Compound & Space group & System & Theory & Remark & Result \\
\hline
pristine Ru(0001) & - & band of the skeletal bend at CH bonded to two C and Ru (mixed with the skeletal bend at Ru bonded to five C and three Ru; bend of CH bonded to two C and Ru; the highest in wavenumber of 3 such; 2 modes per cell) at the reacting site after the step RuCp2 → Ru(C5H5)* + C5H5*, supercell cross-section 1.0 nm² & r2SCAN+rVV10 & such values missed their lab check in r2SCAN+rVV10; the product may have lower forms & intensity-weighted band center in the harmonic approximation 831 cm⁻¹ \\
α-cristobalite SiO2(101) with 4.9 single silanols per nm² & - & band of the O-H stretch of OH bonded to Hf and Si (one mode per cell) at the reacting site before the step Hf-O-H* + Ti(OMe)4 → Hf-O-Ti(OMe)3* + MeOH (earlier: HfCl4 binds at O-H and loses Cl as HCl, then H2O replaces the grafted group's Cl with OH, releasing HCl (three times)), 1.6 nm² cell & rev-vdW-DF2 & such values missed their lab check in r2SCAN+rVV10 & band position (harmonic approximation) 3574 cm⁻¹ \\
lone Sb ad-atom directly on GaAs(110), with no layer in between & - & - & transition-state theory on r2SCAN+rVV10 & this method missed its lab check on barriers & jump rate per path in the next-easiest direction after the easiest at 25 °C 1.9e-08 s⁻¹; jump rate per path in the next-easiest direction after the easiest at 100 °C 0.00022 s⁻¹; jump rate per path in the next-easiest direction after the easiest at 250 °C 9.7 s⁻¹; jump rate per path in the next-easiest direction after the easiest at 400 °C 3600 s⁻¹ \\
fcc Rh Σ7(321)[$\bar{1}$11] symmetric tilt GB with Sn solute & - & areal solute density 1.23 atoms/nm² & RPBE & the same calculation in r2SCAN missed its lab check & energy change on moving the solute from its most stable bulk Rh site to the most stable segregation site (negative if bound) -0.30 eV \\
rutile SnO2 & P42/mnm & In on Sn's site next to Nb on Sn's site, charge +1, spin 1/2, about Cs symmetry, nucleus: Nb with 6 O at 1.90 to 2.05 Å, part of the defect, 5.02 Å from the atom with the most spin & PBEsol on HSE06 geometries & transition-metal guests' couplings missed their lab check & ⁹³Nb Fermi contact hyperfine coupling a$_{iso}$ -1.12 MHz; dipolar ⁹³Nb hyperfine coupling T (A∥ = A$_{iso}$ + 2T) 0.09 MHz \\
elementary step IrH(PF$_3$)$_4$* → Ir(PF$_3$)$_4$* + H* on P-covered Ir(111) with 5.0 preadsorbed P atoms per nm² & - & cell cross-section 1.61 nm^2 & harmonic transition-state theory on rev-vdW-DF2 & this method missed its lab check on clean surfaces' barriers & 200 °C forward rate constant, log10(k/s⁻¹) -0.5; 300 °C forward rate constant, log10(k/s⁻¹) 2.0; 400 °C forward rate constant, log10(k/s⁻¹) 3.8; log10 of the reverse rate constant in s⁻¹ at 300 °C, per site at unit coverages -1.2; base-10 logarithm of the reactive sticking coefficient at 300 °C -11.7 \\
pristine Al(111) & - & band of the skeletal bend at CH bonded to Al and two C (mixed with the skeletal bend at CH bonded to two C; one mode per cell) at the reacting site after the step RuCp2 → Ru(C5H5)* + C5H5*, supercell cross-section 1.1 nm² & r2SCAN+rVV10 & such values missed their lab check in r2SCAN+rVV10; the product may have lower forms & band position (harmonic approximation) 583 cm⁻¹; harmonic wavenumber after deuteration (H → D) 523 cm⁻¹ \\
a-In-Zn-O (cation ratio In:Zn = 5:1) & - & In atom (bonded to 6 O; 2.67 Å from the defect) at interstitial H (charge +1; as a hydroxyl; nearest metals In at 2.6 Å, In at 2.7 Å, In at 2.8 Å, In at 2.9 Å and In at 3.1 Å) & r²SCAN & not checked against measurements; a learned potential made the glass; without the cell's charged background, about 0.2 eV higher per unit of positive charge; with the core hole its sign may differ & initial-state In 1s core-level binding energy shift relative to the In average in the defect-free film -0.32 eV; In 1s binding energy shift without final-state effects, relative to the same atom in the absence of the defect -0.05 eV \\
In at an Al site of the [001] Σ5 (310) symmetric tilt grain boundary in θ-CuAl$_2$ & - & most open Al substitutional site, solute coverage 1/0.91 nm⁻² & r²SCAN & not checked against measurements & E$_{seg}$ vs. substitutional solute in bulk CuAl$_2$ (E$_{seg}$ < 0: segregation favored) -0.35 eV \\
a-In-Ga-O (cation ratio In:Ga = 1:1) & - & Ga atom (bonded to 4 O; to 5 O without the defect; 2.03 Å from the defect) at an O vacancy (charge +2; the missing O was bonded to 2 In and 2 Ga; nearest metals Ga at 2.0 Å, Ga at 2.1 Å, In at 2.4 Å, In at 2.5 Å and Ga at 3.2 Å) & r²SCAN & such values missed their lab check; a learned potential made the glass & ⁷¹Ga quadrupole coupling constant (C_Q) -19.5 MHz; electric-field-gradient (EFG) asymmetry η 0.65 \\
ZrSiO4 & I41/amd & F on O's site next to F on O's site, charge +1, spin 1/2, about C2 symmetry, nucleus: O with 1 Si at 1.63 Å and 2 Zr at 2.14 to 2.25 Å, 4.28 Å from the atom with the most spin, mean of 2 alike & r2SCAN on HSE06 geometries & this charge is never the stable one & e²qQ/h for ¹⁷O -2.56 MHz; net unpaired spin inside the atomic Voronoi polyhedron 0.001 electrons \\
isolated slab of 4 cation layers cleaved from bulk Fm-3m fluorite CeO$_2$ parallel to (100) & - & uncovered surfaces & r2SCAN+rVV10 & not checked against measurements; the k-mesh can miss a band edge & E$_{ea}$ relative to the bulk conduction-band edge (mean of both sides) 5.34 eV \\
ferroelectric o-phase (Pca21) Hf$_{0.5}$Zr$_{0.5}$O$_2$ (001) layer between two grounded Ti-terminated TiN (111) contacts & - & 8 cation planes thick, ordered alloy, rock-salt TiN strained to fit the film, abrupt single-domain model, polarization counted from cubic fluorite, with Nb in place of all the outermost cations and 1/2 O added for each outermost cation at its top interface, polarized away from the top interface & r2SCAN+rVV10 & the same calculation in HSE06 missed its lab check; the film became distorted at an interface & E$_C$ − E$_F$ at the interface that the polarisation points away from 1.63 eV; electron Schottky barrier height with polarization pointing toward the interface 0.35 eV; hole barrier Φ$_h$ at the interface with negative bound polarization charge 2.95 eV; hole Schottky barrier height with polarization pointing toward the interface 4.22 eV \\
gas-phase ion-pair formation e⁻ + YCl2(NEtMe) → YCl(NEtMe)⁺ (rearranged) + Cl⁻ + e⁻ & - & - & CCSD(T)//ωB97X-D3(BJ) & not checked against measurements & E$_{th}$ (thermochemical, 0 K) 7.43 eV \\
surface reaction CHCCHCHCHC_ads → CHCCH_ads + CHCHC_ads at the N/Ti-terminated (100) surface of TiN & - & - & harmonic transition-state theory on rev-vdW-DF2 & this method missed its lab check on barriers & 200 °C forward rate constant, log10(k/s⁻¹) -2.7; 300 °C forward rate constant, log10(k/s⁻¹) 0.1; 400 °C forward rate constant, log10(k/s⁻¹) 2.1; log10 of the reverse rate constant in s⁻¹ at 300 °C, per site at unit coverages 8.6 \\
shorted capacitor of wurtzite AlN (0001) on Pt(111) and under Ti-ended TiN(111) & - & 8 cation planes thick, fcc Pt and rock-salt TiN strained to fit the film, abrupt single-domain model, polarized toward the top interface, planes counted from the interface that the polarization points away from & r2SCAN+rVV10 & not checked against measurements; an electrode reconstructed & out-of-plane polar offset Δz(cation–anion) at cation plane 1 0.50 Å; out-of-plane polar offset Δz(cation–anion) at cation plane 2 0.57 Å; out-of-plane polar offset Δz(cation–anion) at cation plane 3 0.57 Å; out-of-plane polar offset Δz(cation–anion) at cation plane 4 0.57 Å; out-of-plane polar offset Δz(cation–anion) at cation plane 5 0.57 Å; out-of-plane polar offset Δz(cation–anion) at cation plane 6 0.57 Å \\